First-principles data

formula, case, theory, remark, bond length d(Ni-H) [Å], shortest Ni–Si bond length [Å], Ni-Si bond length (max) [Å], Ni–Si(ads) bond length [Å]
"bare NiSi(010), in the setting Pnma, whose b is the shortest axis", "surface Ni atom (bonded to H and 5 Si, and to Si of the adsorbate; 0.1 Å above the adsorbate-free surface's top heavy atom) beside intact adsorbed SiH2(NHtBu)2, coverage 0.44 per nm²", r2SCAN+rVV10, "the thin slab distorts; the surface is metastable, as it has a lower form", 1.56, 2.34, 2.56, 2.24